Relaxed structures from a DFT study of the reaction O-InMe(dmp)* + H2O → O-In(OH)(dmp)* + CH4 (co-reactant's ligand exchange; following O-H* + InMe2(dmp) → O-InMe(dmp)* + CH4; the grafted In is bonded to one O of the surface; dmp = 3-dimethylaminopropyl) on α-cristobalite SiO2(101) with 4.9 single silanols per nm²

They can include metastable forms, forms that only their symmetry keeps from distorting, and reference structures, such as a clean host or a free molecule. Many lattices were held, and may come from another functional. Learned potentials proposed many of the starting structures, and made any amorphous part.

A slab (6 C, 32 H, 1 In, 1 N, 65 O and 32 Si atoms), relaxed in r2SCAN+rVV10 with the first 40 atoms held:
137
Lattice="12.8567 0 0 -2.0524 12.6918 0 0 0 25" pbc="T T F"
H 7.08 2.814 6
H 3.353 5.987 6
H -0.375 9.16 6
H 8.755 12.333 6
H 1.73 0.184 6.474
H 10.859 3.357 6.474
H 7.132 6.53 6.474
H 3.405 9.703 6.474
O 5.86 1.102 7.332
O 2.133 4.275 7.332
O 11.262 7.448 7.332
O 7.535 10.621 7.332
Si 6.589 2.542 7.355
Si 2.862 5.715 7.355
Si -0.866 8.888 7.355
Si 8.264 12.061 7.355
Si 2.254 0.294 7.843
O 9.266 0.518 7.774
Si 11.383 3.467 7.843
O 5.539 3.691 7.774
Si 7.656 6.64 7.843
O 1.812 6.864 7.774
Si 3.929 9.813 7.843
O 10.942 10.037 7.774
O 0 2.816 7.898
O 9.129 5.989 7.898
O 5.402 9.162 7.898
O 1.675 12.335 7.898
Si 5.232 0.017 8.345
O 2.383 1.84 8.29
Si 1.505 3.19 8.345
O 11.512 5.013 8.29
Si 10.634 6.363 8.345
O 7.785 8.186 8.29
Si 6.907 9.536 8.345
O 4.058 11.358 8.29
O 7.806 2.577 8.414
O 4.078 5.75 8.414
O 0.351 8.923 8.414
O 9.48 12.096 8.414
Si 9.106 1.72 8.856
O 10.409 2.675 8.865
Si 5.378 4.89 8.85
O 6.678 5.85 8.865
Si 1.652 8.067 8.854
O 2.956 9.019 8.866
Si 10.786 11.238 8.854
O -0.776 12.202 8.865
O 5.213 0.669 9.809
O 1.536 3.855 9.815
O 10.66 7.013 9.82
O 6.883 10.172 9.833
O 5.19 4.289 10.339
O 8.926 1.163 10.366
O 1.458 7.497 10.353
O 10.64 10.651 10.355
O 0.057 2.208 11.206
Si 0.841 3.625 11.246
O 9.133 5.406 11.224
Si 9.956 6.802 11.249
Si 4.559 0.471 11.263
O 5.405 8.611 11.348
Si 6.226 10.009 11.3
O 1.761 11.735 11.362
O 3.524 1.682 11.553
O -0.192 4.827 11.559
O 8.967 8.039 11.557
O 5.256 11.257 11.635
Si 9.402 1.418 11.896
Si 5.643 4.539 11.873
Si 1.906 7.726 11.894
Si -1.756 10.901 11.891
O 10.868 0.808 12.167
O 9.517 2.994 12.234
O 7.113 3.943 12.167
O 5.763 6.122 12.173
O 3.368 7.087 12.165
O -0.298 10.32 12.248
O -1.672 12.483 12.214
O 5.776 0.623 12.313
O 2.034 9.276 12.288
Si 12.422 1.172 12.356
O 1.978 3.647 12.4
Si 8.656 4.354 12.369
O 11.101 6.797 12.396
Si 4.912 7.474 12.394
O 7.418 10.012 12.397
Si 1.272 10.696 12.536
Si 3.308 2.778 12.726
Si -0.427 5.931 12.723
Si 8.74 9.144 12.723
Si 4.999 12.417 12.746
O 4.573 3.784 12.828
O 0.837 6.93 12.821
O 10.01 10.143 12.827
O 8.36 0.661 12.876
O -0.16 1.855 13.815
O 8.902 5.048 13.827
O 5.139 8 13.926
O 1.62 11.306 13.966
H 0.771 1.857 14.093
O 2.966 2.017 14.13
O -0.771 5.184 14.133
O 8.419 8.385 14.133
H 9.813 4.997 14.155
H 8.733 7.476 14.225
H 6.061 8.126 14.194
H 3.61 11.674 14.206
O 4.586 11.783 14.188
H 3.374 1.152 14.279
H -0.404 4.302 14.268
H -1.055 11.901 14.556
H -1.256 9.586 14.708
H 1.113 8.072 14.929
H 4.138 8.944 15.219
H 4.496 10.397 15.483
C -1.372 11.949 15.598
H 10.385 11.97 15.636
C -1.34 9.535 15.798
O 3.938 9.679 15.826
H -1.001 7.435 15.866
C 0.94 8.427 15.948
H 1.06 0.186 16.033
H 10.445 9.437 16.036
In 1.61 10.483 15.999
C -0.545 8.334 16.302
N -0.82 10.81 16.327
H 1.558 7.813 16.608
H 3.255 12.563 16.617
H 3.628 0.372 16.882
C 2.291 12.248 17.022
H -0.674 8.231 17.385
C -1.081 10.952 17.759
H 10.696 10.938 17.973
H -0.664 11.898 18.11
H 2.41 12.077 18.094
H -0.605 10.142 18.316

A slab (6 C, 32 H, 1 In, 1 N, 65 O and 32 Si atoms), relaxed in r2SCAN+rVV10 with the first 40 atoms held:
137
Lattice="12.8567 0 0 -2.0524 12.6918 0 0 0 25" pbc="T T F"
H 7.08 2.814 6
H 3.353 5.987 6
H -0.375 9.16 6
H 8.755 12.333 6
H 1.73 0.184 6.474
H 10.859 3.357 6.474
H 7.132 6.53 6.474
H 3.405 9.703 6.474
O 5.86 1.102 7.332
O 2.133 4.275 7.332
O 11.262 7.448 7.332
O 7.535 10.621 7.332
Si 6.589 2.542 7.355
Si 2.862 5.715 7.355
Si -0.866 8.888 7.355
Si 8.264 12.061 7.355
Si 2.254 0.294 7.843
O 9.266 0.518 7.774
Si 11.383 3.467 7.843
O 5.539 3.691 7.774
Si 7.656 6.64 7.843
O 1.812 6.864 7.774
Si 3.929 9.813 7.843
O 10.942 10.037 7.774
O 0 2.816 7.898
O 9.129 5.989 7.898
O 5.402 9.162 7.898
O 1.675 12.335 7.898
Si 5.232 0.017 8.345
O 2.383 1.84 8.29
Si 1.505 3.19 8.345
O 11.512 5.013 8.29
Si 10.634 6.363 8.345
O 7.785 8.186 8.29
Si 6.907 9.536 8.345
O 4.058 11.358 8.29
O 7.806 2.577 8.414
O 4.078 5.75 8.414
O 0.351 8.923 8.414
O 9.48 12.096 8.414
Si 10.78 11.24 8.845
Si 9.107 1.72 8.856
O 10.408 2.677 8.865
Si 5.376 4.888 8.855
O 6.678 5.847 8.869
Si 1.648 8.069 8.852
O 2.961 9.01 8.868
O -0.774 12.194 8.867
O 5.314 0.671 9.811
O 1.541 3.839 9.82
O 10.653 7 9.83
O 6.902 10.135 9.849
O 5.169 4.294 10.347
O 10.561 10.662 10.335
O 8.939 1.15 10.36
O 1.409 7.528 10.357
O 1.838 11.623 11.138
Si 4.629 0.366 11.235
O 0.073 2.171 11.215
O 9.19 5.333 11.231
Si 0.881 3.574 11.261
Si 9.994 6.74 11.275
Si 6.305 9.918 11.333
O 5.541 8.487 11.393
O 3.569 1.555 11.525
O -0.119 4.791 11.615
O 8.989 7.947 11.65
O 5.289 11.116 11.697
Si -1.737 10.877 11.838
Si 9.414 1.362 11.896
Si 5.639 4.456 11.889
Si 1.902 7.733 11.884
O -0.269 10.251 12.003
O 7.129 3.881 12.109
O 3.363 7.058 12.054
O 10.888 0.754 12.155
O -1.628 12.443 12.222
O 9.529 2.932 12.275
O 5.72 6.018 12.295
O 2.058 9.275 12.332
O 5.769 0.419 12.383
Si 12.442 1.122 12.359
O 2.043 3.552 12.385
Si 8.664 4.292 12.365
O 11.152 6.736 12.404
Si 4.899 7.398 12.398
O 7.51 9.958 12.414
Si 1.257 10.703 12.362
Si 3.339 2.632 12.71
O 8.367 0.587 12.848
O 4.616 3.626 12.834
Si -0.367 5.904 12.763
Si 8.838 9.104 12.774
O 10.101 10.106 12.834
Si 5.037 12.28 12.807
O 0.873 6.941 12.86
O 1.406 11.524 13.715
O -0.144 1.794 13.825
O 8.837 4.999 13.827
O 5.042 7.976 13.922
H 3.188 0.859 14.033
H 0.789 1.778 14.098
O 2.969 1.812 14.07
H 9.737 5.01 14.179
O -0.67 5.175 14.189
H -0.378 4.259 14.28
H 8.499 7.515 14.312
O 8.673 8.462 14.262
O 4.731 11.654 14.271
H 4.26 7.909 14.487
H 2.652 8.757 14.621
H 5.425 11.085 14.71
H -0.874 11.324 14.772
H 5.979 9.149 14.889
H -0.062 9.189 14.946
H 7.253 9.839 15.345
O 6.293 9.898 15.433
In 2.41 11.21 15.563
C 2.625 9.047 15.677
H 5.331 1.064 15.761
C -0.91 11.392 15.858
H 1.234 7.4 16.024
C 0.111 9.203 16.029
H -0.81 12.442 16.145
H 3.552 8.749 16.175
H 10.973 11.021 16.213
C 1.392 8.436 16.348
N 0.196 10.621 16.432
C 4.77 0.44 16.458
H -0.762 8.729 16.506
H 3.816 0.926 16.67
H 5.34 0.351 17.385
H 1.535 8.39 17.433
C 0.205 10.771 17.888
H 0.273 11.831 18.14
H 1.069 10.263 18.32
H -0.709 10.356 18.339

A slab (6 C, 30 H, 1 In, 1 N, 64 O and 32 Si atoms), relaxed in r2SCAN+rVV10 with the first 40 atoms held:
134
Lattice="12.8567 0 0 -2.0524 12.6918 0 0 0 25" pbc="T T F"
H 7.08 2.814 6
H 3.353 5.987 6
H -0.375 9.16 6
H 8.755 12.333 6
H 1.73 0.184 6.474
H 10.859 3.357 6.474
H 7.132 6.53 6.474
H 3.405 9.703 6.474
O 5.86 1.102 7.332
O 2.133 4.275 7.332
O 11.262 7.448 7.332
O 7.535 10.621 7.332
Si 6.589 2.542 7.355
Si 2.862 5.715 7.355
Si -0.866 8.888 7.355
Si 8.264 12.061 7.355
Si 2.254 0.294 7.843
O 9.266 0.518 7.774
Si 11.383 3.467 7.843
O 5.539 3.691 7.774
Si 7.656 6.64 7.843
O 1.812 6.864 7.774
Si 3.929 9.813 7.843
O 10.942 10.037 7.774
O 0 2.816 7.898
O 9.129 5.989 7.898
O 5.402 9.162 7.898
O 1.675 12.335 7.898
Si 5.232 0.017 8.345
O 2.383 1.84 8.29
Si 1.505 3.19 8.345
O 11.512 5.013 8.29
Si 10.634 6.363 8.345
O 7.785 8.186 8.29
Si 6.907 9.536 8.345
O 4.058 11.358 8.29
O 7.806 2.577 8.414
O 4.078 5.75 8.414
O 0.351 8.923 8.414
O 9.48 12.096 8.414
Si 10.777 11.238 8.848
Si 9.106 1.719 8.856
O 10.408 2.676 8.867
Si 5.377 4.891 8.858
O 6.682 5.845 8.868
Si 1.652 8.07 8.859
O 2.96 9.017 8.865
O -0.777 12.192 8.868
O 5.294 0.659 9.819
O 1.516 3.825 9.829
O 10.656 6.995 9.829
O 6.931 10.173 9.825
O 10.534 10.652 10.333
O 8.923 1.154 10.361
O 5.169 4.333 10.364
O 1.46 7.54 10.376
O 1.714 11.686 11.149
Si 4.573 0.393 11.235
O 9.167 5.338 11.231
O 5.469 8.497 11.232
O 0.02 2.189 11.252
Si 0.84 3.589 11.269
Si 9.962 6.751 11.258
Si 6.245 9.922 11.257
O 3.566 1.629 11.511
O -0.147 4.825 11.605
O 8.944 7.962 11.581
O 5.22 11.124 11.581
Si 9.355 1.362 11.91
Si 5.605 4.524 11.914
Si 1.892 7.794 11.921
Si 11.032 10.863 11.858
O -0.355 10.253 12.062
O 10.828 0.771 12.202
O 7.089 3.947 12.169
O 3.358 7.18 12.206
O -1.717 12.432 12.23
O 9.454 2.929 12.297
O 5.69 6.087 12.319
O 1.998 9.348 12.33
O 5.709 0.398 12.393
Si 12.386 1.13 12.388
O 1.995 3.575 12.401
Si 8.638 4.317 12.384
O 11.105 6.768 12.406
Si 4.92 7.502 12.399
O 7.399 9.946 12.395
Si 1.166 10.753 12.381
Si 3.312 2.679 12.715
Si -0.401 5.944 12.749
Si 8.723 9.08 12.735
Si 4.982 12.234 12.741
O 8.29 0.562 12.831
O 4.567 3.699 12.847
O 9.992 10.08 12.831
O 0.83 6.987 12.85
O 1.321 11.579 13.73
O 8.878 5.036 13.834
O 5.201 8.23 13.838
O -0.173 1.778 13.858
H 3.177 0.878 14.014
H 0.766 1.773 14.106
O 2.962 1.833 14.063
H 6.12 8.19 14.145
H 9.787 4.991 14.164
O -0.719 5.216 14.175
H 8.686 7.419 14.236
O 8.394 8.337 14.152
H 4.978 10.526 14.171
O 4.724 11.461 14.16
H -0.347 4.336 14.311
H 2.564 8.644 14.717
H -0.969 11.508 14.678
H -0.279 9.315 14.809
In 2.206 11.148 15.62
C 2.371 8.989 15.735
H 5.421 0.889 15.842
C -1.073 11.524 15.762
H 0.859 7.422 15.867
C -0.171 9.278 15.899
H 10.776 11.181 16.038
H -0.945 12.553 16.108
C 1.045 8.428 16.265
H 3.216 8.662 16.344
H -1.097 8.84 16.306
N -0.038 10.677 16.361
C 4.706 0.368 16.481
H 3.799 0.973 16.547
H 1.092 8.312 17.353
H 5.14 0.26 17.477
C -0.094 10.776 17.821
H 0.016 11.822 18.114
H -1.05 10.396 18.211
H 0.719 10.206 18.274

A slab (6 C, 30 H, 1 In, 1 N, 64 O and 32 Si atoms), relaxed in r2SCAN+rVV10 with the first 40 atoms held:
134
Lattice="12.8567 0 0 -2.0524 12.6918 0 0 0 25" pbc="T T F"
H 7.08 2.814 6
H 3.353 5.987 6
H -0.375 9.16 6
H 8.755 12.333 6
H 1.73 0.184 6.474
H 10.859 3.357 6.474
H 7.132 6.53 6.474
H 3.405 9.703 6.474
O 5.86 1.102 7.332
O 2.133 4.275 7.332
O 11.262 7.448 7.332
O 7.535 10.621 7.332
Si 6.589 2.542 7.355
Si 2.862 5.715 7.355
Si -0.866 8.888 7.355
Si 8.264 12.061 7.355
Si 2.254 0.294 7.843
O 9.266 0.518 7.774
Si 11.383 3.467 7.843
O 5.539 3.691 7.774
Si 7.656 6.64 7.843
O 1.812 6.864 7.774
Si 3.929 9.813 7.843
O 10.942 10.037 7.774
O 0 2.816 7.898
O 9.129 5.989 7.898
O 5.402 9.162 7.898
O 1.675 12.335 7.898
Si 5.232 0.017 8.345
O 2.383 1.84 8.29
Si 1.505 3.19 8.345
O 11.512 5.013 8.29
Si 10.634 6.363 8.345
O 7.785 8.186 8.29
Si 6.907 9.536 8.345
O 4.058 11.358 8.29
O 7.806 2.577 8.414
O 4.078 5.75 8.414
O 0.351 8.923 8.414
O 9.48 12.096 8.414
Si 10.779 11.24 8.846
Si 9.106 1.719 8.856
O 10.408 2.676 8.866
Si 5.375 4.891 8.86
O 6.681 5.844 8.868
Si 1.648 8.069 8.853
O 2.961 9.011 8.867
O -0.775 12.194 8.866
O 5.308 0.657 9.819
O 1.535 3.832 9.824
O 10.644 6.992 9.832
O 6.95 10.143 9.84
O 10.55 10.663 10.334
O 8.927 1.147 10.359
O 5.16 4.339 10.367
O 1.409 7.532 10.36
O 1.79 11.631 11.143
Si 4.612 0.357 11.24
O 0.044 2.175 11.217
Si 0.863 3.573 11.261
O 9.186 5.33 11.254
Si 9.98 6.745 11.279
O 5.532 8.459 11.282
Si 6.308 9.885 11.293
O 3.578 1.566 11.535
O -0.129 4.796 11.611
O 8.974 7.957 11.635
O 5.274 11.085 11.61
Si 11.08 10.878 11.846
Si 9.384 1.35 11.901
Si 5.611 4.495 11.917
Si 1.89 7.744 11.89
O -0.31 10.247 12.025
O 7.099 3.914 12.131
O 3.355 7.085 12.071
O 10.861 0.756 12.168
O -1.655 12.447 12.223
O 9.475 2.915 12.294
O 2.028 9.288 12.335
O 5.754 0.371 12.393
Si 12.415 1.126 12.362
O 2.02 3.541 12.391
Si 8.642 4.296 12.386
O 5.68 6.046 12.376
O 11.143 6.746 12.403
Si 4.893 7.455 12.378
O 7.453 9.909 12.435
Si 1.215 10.707 12.367
Si 3.326 2.637 12.719
Si 5.03 12.214 12.746
O 8.336 0.542 12.834
O 4.589 3.647 12.848
Si -0.379 5.909 12.76
Si 8.808 9.087 12.794
O 10.047 10.124 12.833
O 0.862 6.944 12.86
O 1.366 11.529 13.721
O -0.168 1.8 13.827
O 5.078 8.237 13.804
O 8.812 4.988 13.853
H 3.173 0.855 14.029
H 0.766 1.786 14.097
O 2.967 1.81 14.079
H 9.718 5.073 14.178
O -0.679 5.178 14.186
H 5.133 10.559 14.216
O 4.764 11.453 14.175
H -0.407 4.255 14.267
H 8.339 7.534 14.319
O 8.726 8.414 14.264
H 4.526 7.945 14.538
H 2.602 8.664 14.66
H -0.916 11.37 14.763
H -0.156 9.21 14.937
In 2.326 11.157 15.574
H 5.402 0.96 15.699
C 2.53 8.993 15.699
C -0.961 11.43 15.85
H 1.086 7.385 16.015
C 0.01 9.216 16.021
H -0.842 12.476 16.146
H 3.431 8.683 16.237
H 10.914 11.073 16.193
C 1.267 8.414 16.35
C 4.83 0.38 16.425
N 0.127 10.633 16.428
H -0.88 8.766 16.489
H 3.91 0.924 16.65
H 5.42 0.278 17.337
H 1.392 8.356 17.436
C 0.131 10.78 17.886
H 0.224 11.838 18.139
H 0.978 10.248 18.322
H -0.796 10.389 18.329

A slab (5 C, 28 H, 1 In, 1 N, 65 O and 32 Si atoms), relaxed in r2SCAN+rVV10 with the first 40 atoms held:
132
Lattice="12.8567 0 0 -2.0524 12.6918 0 0 0 25" pbc="T T F"
H 7.08 2.814 6
H 3.353 5.987 6
H -0.375 9.16 6
H 8.755 12.333 6
H 1.73 0.184 6.474
H 10.859 3.357 6.474
H 7.132 6.53 6.474
H 3.405 9.703 6.474
O 5.86 1.102 7.332
O 2.133 4.275 7.332
O 11.262 7.448 7.332
O 7.535 10.621 7.332
Si 6.589 2.542 7.355
Si 2.862 5.715 7.355
Si -0.866 8.888 7.355
Si 8.264 12.061 7.355
Si 2.254 0.294 7.843
O 9.266 0.518 7.774
Si 11.383 3.467 7.843
O 5.539 3.691 7.774
Si 7.656 6.64 7.843
O 1.812 6.864 7.774
Si 3.929 9.813 7.843
O 10.942 10.037 7.774
O 0 2.816 7.898
O 9.129 5.989 7.898
O 5.402 9.162 7.898
O 1.675 12.335 7.898
Si 5.232 0.017 8.345
O 2.383 1.84 8.29
Si 1.505 3.19 8.345
O 11.512 5.013 8.29
Si 10.634 6.363 8.345
O 7.785 8.186 8.29
Si 6.907 9.536 8.345
O 4.058 11.358 8.29
O 7.806 2.577 8.414
O 4.078 5.75 8.414
O 0.351 8.923 8.414
O 9.48 12.096 8.414
Si 10.776 11.237 8.85
Si 9.109 1.719 8.855
O 10.408 2.678 8.866
Si 5.378 4.893 8.855
O 6.681 5.848 8.865
Si 1.651 8.065 8.854
O 2.956 9.018 8.865
O -0.776 12.19 8.867
O 5.234 0.662 9.829
O 1.521 3.837 9.819
O 10.664 7.007 9.823
O 6.942 10.174 9.826
O 1.459 7.48 10.348
O 10.526 10.651 10.332
O 8.95 1.146 10.363
O 5.191 4.333 10.361
O 0.089 2.152 11.243
O 9.203 5.329 11.218
O 5.474 8.505 11.227
O 1.735 11.685 11.224
Si 4.558 0.412 11.278
Si 0.858 3.581 11.261
Si 9.985 6.749 11.256
Si 6.27 9.915 11.261
O -0.176 4.782 11.59
O 8.955 7.948 11.59
O 5.252 11.123 11.597
O 3.569 1.632 11.652
Si 11.063 10.833 11.849
Si 9.418 1.361 11.901
Si 5.655 4.537 11.9
Si 1.923 7.712 11.883
O -0.331 10.186 11.993
O 7.133 3.934 12.148
O 3.397 7.096 12.14
O 10.887 0.767 12.197
O -1.667 12.396 12.238
O 9.505 2.926 12.286
O 5.777 6.104 12.291
O 2.047 9.27 12.257
O 5.753 0.424 12.386
Si 12.456 1.104 12.389
O 2.016 3.627 12.381
Si 8.68 4.31 12.372
O 11.134 6.767 12.396
Si 4.939 7.481 12.372
O 7.42 9.933 12.402
Si 1.185 10.65 12.37
Si -0.392 5.908 12.735
Si 8.747 9.067 12.743
Si 5.026 12.267 12.712
O 8.35 0.565 12.832
Si 3.326 2.763 12.801
O 0.873 6.911 12.828
O 10.021 10.06 12.83
O 4.615 3.753 12.852
O 8.919 5.022 13.825
O 5.166 8.205 13.826
O 1.299 11.319 13.793
O -0.1 1.762 13.852
H 0.842 1.804 14.099
H 9.834 4.985 14.145
O 2.945 2.137 14.231
O -0.736 5.188 14.16
H 6.07 8.141 14.168
O 8.422 8.333 14.165
H 5.045 10.612 14.225
O 4.731 11.527 14.162
H -0.326 4.331 14.327
H 8.719 7.418 14.252
H 3.647 1.629 14.763
H -0.784 10.773 15.295
H 5.575 1.185 15.436
In 2.491 11.497 15.431
O 4.692 0.845 15.605
H -0.761 12.515 15.572
H 3.003 8.916 15.982
C -0.727 11.542 16.064
H 0.35 9.35 16.617
C 3.086 9.799 16.622
H -1.587 11.45 16.742
N 0.536 11.413 16.805
H 4.123 9.871 16.954
H 2.6 0.743 17.359
C 0.67 10.06 17.387
C 2.108 9.735 17.796
C 0.611 12.456 17.836
H 2.098 8.734 18.245
H -0.017 9.954 18.241
H 1.564 12.404 18.364
H 2.426 10.417 18.592
H -0.209 12.345 18.562

A slab (5 C, 28 H, 1 In, 1 N, 65 O and 32 Si atoms), relaxed in r2SCAN+rVV10 with the first 40 atoms held:
132
Lattice="12.8567 0 0 -2.0524 12.6918 0 0 0 25" pbc="T T F"
H 7.08 2.814 6
H 3.353 5.987 6
H -0.375 9.16 6
H 8.755 12.333 6
H 1.73 0.184 6.474
H 10.859 3.357 6.474
H 7.132 6.53 6.474
H 3.405 9.703 6.474
O 5.86 1.102 7.332
O 2.133 4.275 7.332
O 11.262 7.448 7.332
O 7.535 10.621 7.332
Si 6.589 2.542 7.355
Si 2.862 5.715 7.355
Si -0.866 8.888 7.355
Si 8.264 12.061 7.355
Si 2.254 0.294 7.843
O 9.266 0.518 7.774
Si 11.383 3.467 7.843
O 5.539 3.691 7.774
Si 7.656 6.64 7.843
O 1.812 6.864 7.774
Si 3.929 9.813 7.843
O 10.942 10.037 7.774
O 0 2.816 7.898
O 9.129 5.989 7.898
O 5.402 9.162 7.898
O 1.675 12.335 7.898
Si 5.232 0.017 8.345
O 2.383 1.84 8.29
Si 1.505 3.19 8.345
O 11.512 5.013 8.29
Si 10.634 6.363 8.345
O 7.785 8.186 8.29
Si 6.907 9.536 8.345
O 4.058 11.358 8.29
O 7.806 2.577 8.414
O 4.078 5.75 8.414
O 0.351 8.923 8.414
O 9.48 12.096 8.414
Si 10.776 11.239 8.847
Si 9.106 1.72 8.853
O 10.409 2.676 8.864
Si 5.376 4.889 8.856
O 6.68 5.846 8.867
Si 1.65 8.068 8.856
O 2.959 9.015 8.867
O -0.774 12.189 8.868
O 5.312 0.672 9.809
O 1.542 3.813 9.836
O 10.676 7 9.825
O 6.891 10.155 9.842
O 10.521 10.665 10.335
O 8.932 1.153 10.355
O 5.171 4.305 10.351
O 1.44 7.525 10.366
O 1.808 11.629 11.118
Si 4.62 0.364 11.226
O 0.08 2.135 11.233
O 9.192 5.326 11.201
Si 0.888 3.54 11.279
Si 9.995 6.733 11.255
O 5.519 8.483 11.336
Si 6.283 9.914 11.32
O 3.559 1.552 11.517
O -0.11 4.76 11.636
O 8.984 7.94 11.6
O 5.27 11.105 11.718
Si 11.069 10.843 11.844
Si 9.399 1.371 11.891
Si 5.639 4.48 11.893
Si 1.915 7.732 11.901
O -0.308 10.227 11.96
O 7.13 3.9 12.114
O 3.377 7.091 12.123
O 10.865 0.746 12.152
O 9.53 2.939 12.27
O 5.719 6.036 12.307
O 2.031 9.284 12.337
Si 1.208 10.691 12.312
O -1.671 12.402 12.264
O 5.752 0.412 12.376
Si 12.418 1.096 12.372
O 2.036 3.502 12.423
Si 8.669 4.302 12.351
O 11.145 6.721 12.394
Si 4.922 7.437 12.428
O 7.486 9.939 12.404
Si 3.364 2.615 12.721
O 8.336 0.617 12.835
O 4.618 3.632 12.83
Si -0.371 5.894 12.76
Si 8.79 9.055 12.76
O 10.075 10.041 12.843
Si 5.031 12.28 12.812
O 0.865 6.934 12.852
O 1.337 11.505 13.683
O -0.184 1.774 13.841
O 8.872 5.03 13.803
O 5.046 8.05 13.924
H 3.187 0.788 13.953
H 0.742 1.767 14.125
O 3.094 1.755 14.09
H 9.768 4.981 14.164
O -0.686 5.184 14.196
H 8.649 7.368 14.214
O 8.514 8.324 14.187
H 5.91 8.361 14.217
H -0.382 4.274 14.301
O 4.801 11.621 14.27
H 2.386 8.18 14.882
H -0.982 11.115 14.867
H 4.388 12.196 14.978
H -0.295 9.004 15.361
In 2.32 10.798 15.378
H 4.721 0.623 15.737
C 2.443 8.702 15.838
C -0.873 11.401 15.913
H -0.66 12.471 15.961
O 3.146 12.54 16.058
H 3.399 8.444 16.291
C 0.001 9.194 16.4
H 11.042 11.2 16.441
N 0.237 10.652 16.517
H 0.969 7.314 16.623
C 1.245 8.37 16.731
H -0.847 8.908 17.042
H 1.506 8.506 17.786
C 0.414 11.065 17.915
H 0.588 12.142 17.95
H 1.279 10.568 18.356
H -0.478 10.822 18.511

A slab (5 C, 28 H, 1 In, 1 N, 65 O and 32 Si atoms), relaxed in r2SCAN+rVV10 with the first 40 atoms held:
132
Lattice="12.8567 0 0 -2.0524 12.6918 0 0 0 25" pbc="T T F"
H 7.08 2.814 6
H 3.353 5.987 6
H -0.375 9.16 6
H 8.755 12.333 6
H 1.73 0.184 6.474
H 10.859 3.357 6.474
H 7.132 6.53 6.474
H 3.405 9.703 6.474
O 5.86 1.102 7.332
O 2.133 4.275 7.332
O 11.262 7.448 7.332
O 7.535 10.621 7.332
Si 6.589 2.542 7.355
Si 2.862 5.715 7.355
Si -0.866 8.888 7.355
Si 8.264 12.061 7.355
Si 2.254 0.294 7.843
O 9.266 0.518 7.774
Si 11.383 3.467 7.843
O 5.539 3.691 7.774
Si 7.656 6.64 7.843
O 1.812 6.864 7.774
Si 3.929 9.813 7.843
O 10.942 10.037 7.774
O 0 2.816 7.898
O 9.129 5.989 7.898
O 5.402 9.162 7.898
O 1.675 12.335 7.898
Si 5.232 0.017 8.345
O 2.383 1.84 8.29
Si 1.505 3.19 8.345
O 11.512 5.013 8.29
Si 10.634 6.363 8.345
O 7.785 8.186 8.29
Si 6.907 9.536 8.345
O 4.058 11.358 8.29
O 7.806 2.577 8.414
O 4.078 5.75 8.414
O 0.351 8.923 8.414
O 9.48 12.096 8.414
Si 1.647 8.067 8.849
Si 10.777 11.24 8.842
Si 9.107 1.718 8.857
O 10.408 2.676 8.865
Si 5.377 4.893 8.859
O 6.683 5.846 8.867
O 2.957 9.013 8.868
O -0.774 12.191 8.868
O 5.289 0.657 9.824
O 1.546 3.826 9.828
O 10.654 6.995 9.831
O 6.945 10.146 9.839
O 1.405 7.5 10.342
O 10.536 10.654 10.325
O 8.938 1.139 10.357
O 5.172 4.352 10.37
O 0.096 2.129 11.211
O 1.815 11.624 11.173
Si 4.633 0.356 11.265
Si 0.885 3.543 11.265
O 9.223 5.315 11.253
Si 10.004 6.733 11.281
O 5.515 8.482 11.297
Si 6.317 9.893 11.301
O 3.593 1.548 11.604
O -0.137 4.74 11.621
O 5.303 11.098 11.647
O 8.992 7.934 11.652
Si 11.099 10.842 11.825
Si 9.411 1.341 11.896
Si 5.647 4.516 11.912
Si 1.928 7.679 11.86
O 3.395 7.031 12.006
O -0.29 10.196 11.955
O 10.891 0.736 12.148
O 7.128 3.909 12.108
O -1.626 12.404 12.227
O 9.514 2.907 12.28
O 2.061 9.227 12.306
Si 1.232 10.633 12.327
O 5.784 0.374 12.402
Si 12.447 1.088 12.354
O 2.035 3.529 12.403
Si 8.67 4.28 12.38
O 5.734 6.063 12.382
O 11.178 6.735 12.397
Si 4.907 7.452 12.396
O 7.481 9.895 12.425
O 8.369 0.554 12.844
Si 3.362 2.666 12.751
O 4.62 3.676 12.842
Si -0.36 5.875 12.752
O 0.903 6.883 12.838
Si 8.827 9.074 12.797
O 10.091 10.083 12.836
Si 5.061 12.22 12.792
O 1.365 11.358 13.741
O -0.139 1.756 13.823
O 8.827 4.957 13.852
O 5.018 8.102 13.882
H 5.031 9.065 13.974
H 0.796 1.77 14.085
O 3.014 1.929 14.166
H 9.73 5.08 14.172
O -0.664 5.17 14.193
O 4.858 11.427 14.187
H 3.437 1.07 14.312
H -0.394 4.248 14.286
O 8.75 8.429 14.283
H 8.186 7.655 14.391
H -0.983 11.608 14.667
H -0.768 9.306 14.811
H 1.925 7.845 14.916
H 4.295 11.819 14.909
In 1.953 10.46 15.485
C -1.049 11.663 15.752
H -0.126 7.213 15.897
C 1.723 8.351 15.861
C -0.688 9.264 15.904
H 10.758 11.56 16.058
O 3.081 12.065 16.057
H -0.675 12.638 16.073
C 0.271 8.144 16.317
H 11.156 9.079 16.291
N -0.222 10.604 16.35
H 2.449 7.991 16.589
H 3.468 12.008 16.936
H 0.234 8.021 17.404
C -0.233 10.725 17.812
H 0.101 11.727 18.089
H -1.245 10.564 18.211
H 0.44 9.994 18.263
